Calculated properties

HSE06 gives a native Zr interstitial in m-ZrO$_{2}$ (charge +1, spin 1/2, about C1 symmetry, nucleus: Zr with 7 O at 2.06 to 2.33 Å and 1 Zr at 2.57 Å, 2.57 Å from the atom with the most spin) (remark: not checked against measurements) a quadrupole coupling eQVzz/h of ⁹¹Zr of 47.6 MHz and a field-gradient asymmetry η of 0.53.